Within DFT (r2SCAN), a Ga dangling bond (backed by three N) with added F near the interface of Al2SiO5 on GaN(0001) (0.8 Å deep in GaN, interface 1, Ga-face (0001) GaN/Al2SiO5) (remark: one site in one model; the site was built around H, so may be tight; a lower structure may be missing; the passivant also bonds to other atoms; not checked against measurements) is found to have a binding energy (positive if bound) relative to interstitial F 5.1 Å into the GaN (Fermi level at the VBM of GaN) of 2.63 eV, a binding energy (positive if bound) relative to interstitial F 5.1 Å into the GaN (Fermi level at mid-gap of GaN) of 3.60 eV and a binding energy (positive if bound) relative to interstitial F 5.1 Å into the GaN (Fermi level at the CBM of GaN) of 3.47 eV. an isolated neutral Co–Hf atom pair (lowest state found, impact parameter b = 0, vs. Ecm) was studied in scalar-relativistic ωB97M-V (remark: not checked against measurements; lacks spin-orbit coupling, which matters here), where its internuclear separation at closest approach for E = 1 eV equals 1.661 angstrom, its internuclear separation at closest approach for E = 3 eV equals 1.577 angstrom, its internuclear separation at closest approach for E = 10 eV equals 1.428 angstrom, its internuclear separation at closest approach for E = 30 eV equals 1.255 angstrom and its internuclear separation at closest approach for E = 100 eV equals 1.039 angstrom. the reactant complex of the gas-phase oxidative addition MoCp2 + SiH2Cl2 → MoH(SiHCl2)Cp2 (S = 1) was studied in PW6B95-D3(BJ)//ωB97X-D3(BJ) (remark: not checked against measurements), where its enthalpy change from the free reactants at 298 K equals -17.9 kJ mol⁻¹. Within ωB97M-V//ωB97X-D3(BJ), the gas-phase dissociative electron attachment e⁻ + WF(OH) → WF⁻ + OH (remark: not checked against measurements; a ground state's spin is unsure) is found to have a thermochemical threshold Eth(0 K) of 4.24 eV. An O atom (bonded to 1 In, 1 Ga and 1 Zn; 3.77 Å from the defect) at interstitial H (charge +1; as a hydroxyl; nearest metals Zn at 2.6 Å, In at 2.6 Å, In at 2.6 Å, Zn at 3.0 Å and Ga at 3.0 Å) in a-In–Ga–Zn–O with cation ratio In:Ga:Zn = 2:1:1 was studied in DFT (r2SCAN) (remark: such values missed their lab check; a learned potential made the glass), where its NQCC C_Q for ¹⁷O equals 5.05 MHz and its EFG tensor asymmetry equals 0.04. Within rev-vdW-DF2, the conversion of adsorbed CH3C(C)C(C)CHCHCC and adsorbed oxygen into adsorbed CH2C(C)C(C)CHCHCC and adsorbed OH on Ru(0001) (remark: not checked against measurements) is found to have a reaction energy E_rxn, non-interacting separate adsorbates of 0.61 eV. Within r²SCAN on HSE06 geometries, a pair made of Al on a lattice site and an interstitial Fe atom in c-elemental silicon (charge +1, spin 2, about Cs symmetry, nucleus: Si with 4 Si at 2.34 to 2.41 Å and 1 Fe at 2.47 Å, 2.47 Å from the atom with the most spin, mean of 2 alike) is found to have a net unpaired spin inside the atomic Voronoi polyhedron of 0.052 electrons. the reaction InCl3(g) + SiH3N(CH3)2(g) → In(N(CH3)2)Cl2(g) + SiH3Cl(g) (ligand exchange) was studied in ωB97X-D3(BJ), where its length of the newly formed In–N bond in the first product equals 1.98 angstrom, its first-product Mayer bond order for the newly created In–N bond equals 1.10, its q_In (Hirshfeld, product 1) equals 0.66 e, its r_Si–Cl (new bond in product 2) equals 2.05 angstrom, its Mayer bond order of the new Si-Cl bond in the second product equals 1.13 and its q(Si) (Hirshfeld, second product) equals 0.34 e.